First-principles data

## loss of PH<sub>3</sub> from W(CO)<sub>2</sub>(PH<sub>3</sub>) to give W(CO)<sub>2</sub> in the gas phase
ωB97M-V//ωB97X-D3(BJ) results
remark: not checked against measurements
ΔE<sub>diss</sub>(0 K): 1.85 eV

## a-WO<sub>3</sub> with 4.1 OH/nm² (W native oxide model), trichloro(cyclopentadienyl)hafnium adsorbed, 1.46 nm² cell
r²SCAN+rVV10 results
remark: one patch of a glass that a learned potential made
shortest hafnium–oxygen distance, from the molecule to the surface: 2.19 Å
shortest chlorine–hydrogen distance, from the molecule to the surface: 2.11 Å
relative lengthening of the molecule's most elongated Hf-Cl bond upon adsorption: 5 %
net molecular charge in the adsorbed state (Bader partitioning): 0.05 e

## SiH<sub>3</sub>–SnH<sub>3</sub> + H2O (aqueous Si–Sn cleavage, SiGeSn cluster model), 3 further explicit waters, in pure water, direct path with no adduct
ωB97M-V/SMD//B3LYP-D4 results
remark: this method missed its lab check
Gibbs energy of activation at 25 °C taken as the largest increase from the reactants or any preceding minimum: 76.5 kJ/mol
log₁₀(k<sub>TST</sub>/s⁻¹) per bond (pure H₂O, 25 °C): -0.6

## (111) face of bare copper, ordered monolayer of the phosphonic acid C11H23O3P (R-PO(OH)2 → RPO3H* + ½ H2, R = undec-10-enyl), 4.55 molecules per nm², 1 per cell
optB88-vdW on rev-vdW-DF2 geometries results
remark: this kind of calculation missed its lab check; such changes were mostly too negative; noisy by about 0.05 eV
ΔWF upon coating: -0.62 eV

## RuAl [Pm-3m], diffusion of interstitial carbon
r²SCAN+rVV10 on rescaled r²SCAN geometries results
remark: not checked against measurements
activation barrier for 3D migration neglecting zero-point vibrational energy: 1.74 eV
activation energy for three-dimensional migration including r2SCAN zero-point energy: 1.71 eV

## Si(OH)<sub>3</sub>–OSi(OH)F<sub>2</sub> + H2O (aqueous Si–O cleavage, SiO<sub>2</sub> cluster model), 3 further explicit waters, in pure water, associative path
ωB97M-V/C-PCM//B3LYP-D4 results
remark: this method missed its lab check
Gibbs energy of activation at 25 °C taken as the largest increase from the reactants or any preceding minimum: 76.1 kJ/mol
log₁₀(k<sub>TST</sub>/s⁻¹) per bond (pure H₂O, 25 °C): -0.5

## a-InZnO (In:Zn = 1:5), O atom (bonded to 1 In and 3 Zn; 2.98 Å from the defect) at an O vacancy holding two H (charge 0; as two H on metals; the missing O was bonded to 3 In; nearest metals In at 2.0 Å, In at 2.3 Å, In at 2.8 Å, Zn at 3.5 Å and Zn at 3.6 Å)
LAK on r²SCAN geometries results
remark: such values missed their lab check; a learned potential made the glass; the sign means little, as η is near 1
¹⁷O quadrupolar coupling constant C_Q: -1.68 MHz

## the gas-phase ligand exchange Ir(acac)(cod) + BH3 → IrH(cod) + BH2OC(CH3)(CHC(CH3)(O)), acac: acetylacetonate, cod: 1,5-cyclooctadiene
PBE0-D3(BJ)//ωB97X-D3(BJ) results
remark: not checked against measurements
molar reaction enthalpy Δ<sub>r</sub>H at T = 298 K: 8.2 kJ/mol

## gaseous Ru(OMe)3⁻, anion of: trimethoxoruthenium
ωB97M-V//ωB97X-D3(BJ) results
remark: a ground state's spin is unsure
spin multiplicity of the lowest electronic state: 3

## hydroxylated (-111) surface of monoclinic HfO<sub>2</sub> (2.3 terminal OH/nm², 2.3 bridging OH/nm², 2.3 H<sub>2</sub>O/nm²), surface Hf atom (bonded to 6 O, and to O of the adsorbate; 1.9 Å below the adsorbate-free surface's top heavy atom) beside reacted acetic acid (split into C2H3O2 (on Hf) and H (on O)), coverage 0.76 per nm²
r²SCAN ΔSCF on r²SCAN+rVV10 geometries results
remark: its lab check passed, but had no case like this; its calibration, in a metal, may not carry over; other products may be lower; less sure for a transition metal in a compound
Hf 4f7/2 XPS peak position on a binding-energy scale zeroed at the adsorbate-free surface's vacuum level and calibrated with one measured line: 21.03 eV

## bare amorphous InGaZnO4, surface O atom (bonded to Ga and In, and to Al of the adsorbate; 0.3 Å below the adsorbate-free surface's top heavy atom) beside intact adsorbed AlCl3, coverage 0.86 per nm²
r²SCAN ΔSCF on r²SCAN+rVV10 geometries results
remark: its lab check passed, but had no case like this; one small patch, and a learned potential made the glass
O 1s XPS peak position on a binding-energy scale zeroed at the adsorbate-free surface's vacuum level and calibrated with one measured line: 536.55 eV
O 1s BE shift from the substrate signal: 0.52 eV
initial-state contribution to the O 1s core-level shift relative to the substrate peak: 0.01 eV
O 1s core-level shift from the substrate line (final-state part only): 0.51 eV

## polar Pca2₁ phase of ZrO<sub>2</sub> with 9.38 cat.% Mg and compensating vacancies on 4.69% of O sites, stress-free, one quasi-random Zr29Mg3O61 cell
r²SCAN+rVV10 results
remark: a more distorted form of the stress-free polar phase is lower
density ρ: 5.700 g/cm^3
effective polar optical phonon frequency: 274 cm-1